Computed values

amorphous In-Ga-Zn oxide (In:Ga:Zn = 2:2:1), hydroxyl's O at interstitial H (charge +1); HSE06 on r2SCAN geometries (remark: such values missed their lab check; a learned potential made the glass; some sites include a lasting rearrangement of the glass); mean magnitude of the ¹⁷O quadrupolar coupling constant C_Q over 33 sites 5.60 MHz; smallest magnitude of C_Q = e²qQ/h for ¹⁷O among 33 sites 2.83 MHz; 33-site maximum of the magnitude of C_Q = eQV_zz/h for O-17 7.39 MHz; 1σ scatter of absolute ¹⁷O C_Q values over 33 sites 0.95 MHz